First-principles data

SrMgO2(0 0 1) slab (space group Pnma), 17.1 Å thick film / GGA-PBE / mean nearest-neighbour distance 2.121 angstrom / height difference between the highest and lowest nuclei in the film 15.35 angstrom / shortest interatomic distance 1.883 angstrom